First-principles data

formula; space group; system; functional; remark; result; expt.
Sr6SnSiNF; F-43m; -; r²SCAN; -; "shear modulus (Hill average) 34.77 GPa; Young's modulus (Hill average) 81.93 GPa; elastic constant C11 90.04 GPa; elastic constant C12 18.64 GPa; elastic constant C44 34.16 GPa"; -
K4Na2PBi; P-6m2; in the K4Na2AsBi lattice; PET-MAD-S 1.6 (machine-learned potential); -; "shear modulus (Hill average) 8.79 GPa; Young's modulus (Hill average) 21.61 GPa; elastic constant C11 26.79 GPa; elastic constant C12 9.75 GPa; elastic constant C13 6.36 GPa; elastic constant C33 22.10 GPa"; -
MnPt2; I41/amd; -; MACE-MPA-0 (machine-learned potential); -; "shear modulus (Hill average) 74.39 GPa; Young's modulus (Hill average) 197.7 GPa; Poisson's ratio (Hill average) 0.329; longitudinal speed of sound in a polycrystal 4.259 km/s; transverse speed of sound in a polycrystal 2.150 km/s; elastic Debye temperature 289.0 K"; -
CuCN2; R-3m; -; PET-OMAD-S (machine-learned potential); -; "shear modulus (Hill average) 20.18 GPa; Young's modulus (Hill average) 57.30 GPa; elastic constant C11 118.9 GPa; elastic constant C12 94.31 GPa; elastic constant C13 96.29 GPa; elastic constant C33 379.7 GPa"; -
MoRu5Si4; P4/mmm; -; MACE-MPA-0 (machine-learned potential); -; "shear modulus (Hill average) 130.1 GPa; Young's modulus (Hill average) 341.9 GPa; elastic constant C11 536.5 GPa; elastic constant C12 174.6 GPa; elastic constant C13 209.8 GPa; elastic constant C33 502.1 GPa"; -
VMoFe2As4; Pm; -; PET-OMat-S (machine-learned potential); -; "shear modulus (Hill average) 64.95 GPa; Young's modulus (Hill average) 166.7 GPa; Poisson's ratio (Hill average) 0.283; longitudinal speed of sound in a polycrystal 5.298 km/s; transverse speed of sound in a polycrystal 2.913 km/s; elastic Debye temperature 390.8 K"; -
Na4GaI5; C2/m; -; PET-OMat-S (machine-learned potential); -; "shear modulus (Hill average) 8.24 GPa; Young's modulus (Hill average) 21.04 GPa; Poisson's ratio (Hill average) 0.277; longitudinal speed of sound in a polycrystal 2.675 km/s; transverse speed of sound in a polycrystal 1.486 km/s; elastic Debye temperature 150.0 K"; -
C4H7I2NSe2; Cc; -; r²SCAN; -; "shear modulus (Hill average) 3.73 GPa; Young's modulus (Hill average) 9.60 GPa; Poisson's ratio (Hill average) 0.287; longitudinal speed of sound in a polycrystal 2.023 km/s; transverse speed of sound in a polycrystal 1.106 km/s"; -
LiO2I; P42/ncm; -; rev-vdW-DF2; -; "shear modulus (Hill average) 18.75 GPa; Young's modulus (Hill average) 48.99 GPa; elastic constant C11 64.96 GPa; elastic constant C12 49.63 GPa; elastic constant C13 21.99 GPa"; -
Fe2Pt3Pd7; C2/m; in the Fe2Pt3Ni7 lattice; SevenNet-l3i5 (machine-learned potential); -; "shear modulus (Hill average) 136.0 GPa; Young's modulus (Hill average) 379.2 GPa; Poisson's ratio (Hill average) 0.394; longitudinal speed of sound in a polycrystal 6.912 km/s; transverse speed of sound in a polycrystal 2.889 km/s; elastic Debye temperature 422.1 K"; -
Ti3GeN2; P63/mmc; -; MACE-MPA-0 (machine-learned potential); -; "shear modulus (Hill average) 128.3 GPa; Young's modulus (Hill average) 318.1 GPa; elastic constant C11 361.3 GPa; elastic constant C12 96.06 GPa; elastic constant C13 139.9 GPa; elastic constant C33 358.7 GPa"; -
ordered In0.25Ga0.75Sb0.5As0.5; R3m; at 8 GPa; r²SCAN; -; "shear modulus (Hill average) 36.49 GPa; Young's modulus (Hill average) 96.80 GPa; elastic constant C11 149.2 GPa; elastic constant C12 66.34 GPa; elastic constant C13 60.29 GPa; elastic constant C33 163.5 GPa"; -
MgSnF6; P312; -; PET-MAD-S 1.6 (machine-learned potential); -; "shear modulus (Hill average) 39.24 GPa; Young's modulus (Hill average) 94.87 GPa; elastic constant C11 87.61 GPa; elastic constant C12 26.71 GPa; elastic constant C13 37.19 GPa; elastic constant C33 120.2 GPa"; -
Zr2FeNi9; P4/mmm; -; MACE-MPA-0 (machine-learned potential); -; "shear modulus (Hill average) 88.81 GPa; Young's modulus (Hill average) 230.2 GPa; elastic constant C11 286.2 GPa; elastic constant C12 139.2 GPa; elastic constant C13 143.8 GPa; elastic constant C33 265.9 GPa"; -
Cs2Rh2NiS4; Cmcm; -; PET-OMat-S (machine-learned potential); -; "shear modulus (Hill average) 6.16 GPa; Young's modulus (Hill average) 16.97 GPa; highest zone-centre vibration of the computed cell 379.8 cm⁻¹; energy relative to the Fmmm order 0.155 meV/atom; Poisson's ratio (Hill average) 0.377; longitudinal speed of sound in a polycrystal 2.593 km/s"; -
LiAgScAlS4; I-4; in the LiAgAlGaS4 lattice; GGA-PBEsol; -; "shear modulus (Hill average) 10.13 GPa; Young's modulus (Hill average) 28.90 GPa; elastic constant C11 77.83 GPa; elastic constant C12 66.06 GPa; elastic constant C13 60.51 GPa"; -
ordered Cd0.2Mg0.8Se0.6Te0.4; Cm; -; MACE-MPA-0 (machine-learned potential); -; "shear modulus (Hill average) 15.57 GPa; Young's modulus (Hill average) 41.54 GPa; Poisson's ratio (Hill average) 0.334; longitudinal speed of sound in a polycrystal 4.032 km/s; transverse speed of sound in a polycrystal 2.013 km/s; elastic Debye temperature 215.6 K"; -
ScAl3S4F4; P3m1; in the Al3GaS4F4 lattice; SevenNet-0+D3(BJ) (machine-learned potential); -; "shear modulus (Hill average) 7.01 GPa; Young's modulus (Hill average) 19.56 GPa; elastic constant C11 63.62 GPa; elastic constant C12 36.73 GPa; elastic constant C13 15.52 GPa; elastic constant C33 37.94 GPa"; -
C9Cl5N; P-1; -; SevenNet-0+D3(BJ) (machine-learned potential); -; "shear modulus (Hill average) 4.97 GPa; Young's modulus (Hill average) 12.87 GPa; Poisson's ratio (Hill average) 0.294"; -
CrGa; Pm-3m; -; MACE-MPA-0 (machine-learned potential); -; "shear modulus (Hill average) 46.23 GPa; Young's modulus (Hill average) 120.7 GPa; Poisson's ratio (Hill average) 0.306"; -
CsMnFeCl6; P312; -; MACE-MPA-0 (machine-learned potential); not the ground state; "shear modulus (Hill average) 6.82 GPa; Young's modulus (Hill average) 18.07 GPa; elastic constant C11 32.12 GPa; elastic constant C12 13.95 GPa; elastic constant C13 8.51 GPa; elastic constant C33 28.95 GPa"; -
In2B2Al3P7; R3m; -; GFN1-xTB (tight binding); -; "shear modulus (Hill average) 30.31 GPa; Young's modulus (Hill average) 81.25 GPa; elastic constant C11 116.8 GPa; elastic constant C12 68.27 GPa; elastic constant C13 56.47 GPa; elastic constant C33 172.9 GPa"; -
Nb3SnC; Cmcm; -; PET-OMat-S (machine-learned potential); -; "shear modulus (Hill average) 58.96 GPa; Young's modulus (Hill average) 157.5 GPa; Poisson's ratio (Hill average) 0.335; longitudinal speed of sound in a polycrystal 5.377 km/s; transverse speed of sound in a polycrystal 2.676 km/s; elastic Debye temperature 351.1 K"; -
V2Pd; Cmmm; -; PET-OMAD-S (machine-learned potential); -; "shear modulus (Hill average) 44.15 GPa; Young's modulus (Hill average) 123.2 GPa; highest zone-centre vibration of the computed cell 320.1 cm⁻¹; energy relative to the Fmmm order 68.17 meV/atom; Poisson's ratio (Hill average) 0.395; longitudinal speed of sound in a polycrystal 5.457 km/s"; -
ScCr2AlO6; R3; -; GGA-PBEsol; -; "shear modulus (Hill average) 106.4 GPa; Young's modulus (Hill average) 275.6 GPa; elastic constant C11 368.3 GPa; elastic constant C12 171.8 GPa; elastic constant C13 156.1 GPa; elastic constant C33 321.7 GPa"; -
HfV6P4; P-6m2; -; MACE-MPA-0 (machine-learned potential); -; "shear modulus (Hill average) 111.3 GPa; Young's modulus (Hill average) 286.3 GPa; elastic constant C11 379.0 GPa; elastic constant C12 177.8 GPa; elastic constant C13 151.4 GPa; elastic constant C33 309.0 GPa"; -
K2ZrTaC6; Fm-3m; -; MACE-MPA-0 (machine-learned potential); -; "shear modulus (Hill average) 16.21 GPa; Young's modulus (Hill average) 45.16 GPa; elastic constant C11 141.6 GPa; elastic constant C12 34.33 GPa; elastic constant C44 5.06 GPa; Poisson's ratio (Hill average) 0.393"; -
PbIn2SnO6; R-3; -; SevenNet-0 (machine-learned potential); -; "shear modulus (Hill average) 36.80 GPa; Young's modulus (Hill average) 96.11 GPa; elastic constant C11 195.0 GPa; elastic constant C12 82.77 GPa; elastic constant C13 41.10 GPa; elastic constant C33 92.18 GPa"; -
ordered Ba0.25Sr0.75AuSi; C2/m; -; SevenNet-l3i5 (machine-learned potential); -; "shear modulus (Hill average) 19.61 GPa; Young's modulus (Hill average) 53.02 GPa; Poisson's ratio (Hill average) 0.352; longitudinal speed of sound in a polycrystal 3.512 km/s; transverse speed of sound in a polycrystal 1.680 km/s; elastic Debye temperature 190.1 K"; -
RbNbP2O8; C2/m; -; PET-OMAD-S (machine-learned potential); doubtful: the cell is unstable against strain in DFT; "shear modulus (Hill average) 16.48 GPa; Young's modulus (Hill average) 41.16 GPa; Poisson's ratio (Hill average) 0.249; longitudinal speed of sound in a polycrystal 3.948 km/s; transverse speed of sound in a polycrystal 2.283 km/s; elastic Debye temperature 298.7 K"; -
4H-Si; P63/mmc; -; GFN1-xTB (tight binding); -; "shear modulus (Hill average) 45.52 GPa; Young's modulus (Hill average) 115.6 GPa; elastic constant C11 150.2 GPa; elastic constant C12 55.88 GPa; elastic constant C13 43.34 GPa; elastic constant C33 166.4 GPa"; Si (Fd-3m): shear modulus = 64 GPa (300 K), Young's modulus = 179 GPa (single crystal, 298 K, whisker)
TaNb2MoC4; Cm; -; PET-OMat-S (machine-learned potential); -; "shear modulus (Hill average) 170.2 GPa; Young's modulus (Hill average) 427.1 GPa; Poisson's ratio (Hill average) 0.254; longitudinal speed of sound in a polycrystal 7.374 km/s; transverse speed of sound in a polycrystal 4.232 km/s; elastic Debye temperature 626.4 K"; -